Computed values

Hg2Mn2S3Te [Pm] | optPBE-vdW | mean density of states in a window of roughly ±0.2 eV centred on EF 0.190 states/eV per atom | highest spin magnetic moment among all atomic sites 3.815 μB
VNb2CN2 [Amm2], on the lattice of TaNb2CN2 | r2SCAN | mean density of states in a window of roughly ±0.2 eV centred on EF 0.564 states/eV per atom | direction-averaged ωp 3.362 eV | orientation-averaged ρλ product 13.17 10⁻¹⁶ Ω m²
Ga3Al2AsSb4 [R3m], -1.6% uniaxial strain along [0001] | LDA | mean density of states in a window of roughly ±0.2 eV centred on EF 0.049 states/eV per atom
C40 VSi2 [P6222] | HSE06 | mean density of states in a window of roughly ±0.2 eV centred on EF 0.376 states/eV per atom | structural energy difference relative to the P6422 form 0.00 meV atom⁻¹
HfAlSe [P4/nmm] | SCAN | mean density of states in a window of roughly ±0.2 eV centred on EF 0.388 states/eV per atom
La5TiIn2N2 [I4/mmm] | HSE06 (remark: doubtful: the average over energy may be far from the value at the Fermi level itself, and can even change the other way) | mean density of states in a window of roughly ±0.2 eV centred on EF 0.415 states/eV per atom
BaRuIrGe2 [I-4m2] | HSE06 | mean density of states in a window of roughly ±0.2 eV centred on EF 0.302 states/eV per atom | Voigt–Reuss–Hill shear modulus 60.80 GPa | modulus of elasticity (Hill average) 143.6 GPa | elastic stiffness constant C11 207.4 GPa | elastic stiffness constant C12 59.34 GPa | elastic stiffness constant C13 36.60 GPa
Sc4Au3In [R-3m], at 4.5 GPa | LDA+SOC | mean density of states in a window of roughly ±0.2 eV centred on EF 0.828 states/eV per atom
Ta4GaGeC2 [P-6m2] | r2SCAN+D3(BJ)-ATM+SOC | mean density of states in a window of roughly ±0.2 eV centred on EF 0.348 states/eV per atom
NbRu2 [P63/mmc] | LDA | mean density of states in a window of roughly ±0.2 eV centred on EF 1.011 states/eV per atom
HgInSe [P-6m2], on the lattice of HgAlSe | PBEsol | mean density of states in a window of roughly ±0.2 eV centred on EF 0.278 states/eV per atom
SrCu3Ga [I4mm] | HSE12 | mean density of states in a window of roughly ±0.2 eV centred on EF 0.333 states/eV per atom